Simulation summary

Cu5Sb (space group C2/m), (010) surface, 7.5 Å film
functional: DFT (r2SCAN)
mean distance to the nearest neighbour: 2.490 Å
distance between the film's outermost nuclei: 6.239 Å
shortest distance between two atoms: 2.442 Å

tetragonal U$_{2}$Ni$_{2}$In (space group P4/mbm, No. 127), (100) facet, 7.4 Å film
functional: DFT (PBEsol)
mean distance to the nearest neighbour: 2.580 Å
distance between the film's outermost nuclei: 5.885 Å
shortest distance between two atoms: 2.484 Å

orthorhombic YWN$_{3}$ (space group Pmc2$_{1}$, No. 26), (010) facet, 11.8 Å film
functional: hybrid DFT (HSE06)
mean distance to the nearest neighbour: 1.934 Å
distance between the film's outermost nuclei: 10.37 Å
shortest distance between two atoms: 1.792 Å

monoclinic ordered GaP$_{0.8}$Sb$_{0.2}$ (space group Cm, No. 8), (010) facet, 7.9 Å film
functional: hybrid DFT (HSE06)
mean distance to the nearest neighbour: 2.368 Å
distance between the film's outermost nuclei: 6.960 Å
shortest distance between two atoms: 2.319 Å

monoclinic La$_{2}$NSeF (space group C2/m, No. 12), (010) facet, 8.1 Å film
functional: hybrid DFT (HSE06)
mean distance to the nearest neighbour: 2.399 Å
distance between the film's outermost nuclei: 6.370 Å
shortest distance between two atoms: 2.142 Å

perovskite SrIrO$_{3}$, (001) facet, 8.3 Å film
functional: DFT (r2SCAN)
mean distance to the nearest neighbour: 2.023 Å
distance between the film's outermost nuclei: 8.073 Å
shortest distance between two atoms: 1.780 Å

Ta4Mo, (100) film, about 11 Å thick ({210} on the underlying cubic axes), with Nb for the outermost Ta
functional: DFT (PBEsol)
mean distance to the nearest neighbour: 2.703 Å
height between the outermost atoms: 9.813 Å
distance from a replaced site to the nearest atom of the rest of the film: 2.671 Å

monoclinic Ba$_{2}$SiO$_{2}$S$_{2}$ (space group P2$_{1}$/m, No. 11), (010) facet, 9.1 Å film
functional: hybrid DFT (HSE06)
mean distance to the nearest neighbour: 2.050 Å
distance between the film's outermost nuclei: 7.967 Å
shortest distance between two atoms: 1.615 Å